{"formula": "rhombohedral WTeO₆", "sg": "R3̄", "case": "n-type conduction", "xc": "r2SCAN with spin–orbit coupling", "S at carrier concentration 1e+18 cm⁻³ and T = 300 K [μV/K]": -530, "S at carrier concentration 1e+19 cm⁻³ and T = 300 K [μV/K]": -334, "S at carrier concentration 1e+20 cm⁻³ and T = 300 K [μV/K]": -152, "S at carrier concentration 1e+21 cm⁻³ and T = 300 K [μV/K]": -42}
{"formula": "tetragonal Mn₂SrBaO₅", "sg": "P4/mmm", "xc": "r2SCAN+U", "max. phonon frequency [cm-1]": 697, "maximum ωLO(Γ) [cm-1]": 654, "first moment of the normalized phonon density of states [cm-1]": 303, "Debye temperature θD from the average phonon frequency [K]": 581, "largest phonon band gap [cm-1]": 0, "vibrational zero-point energy [meV per atom]": 56.3}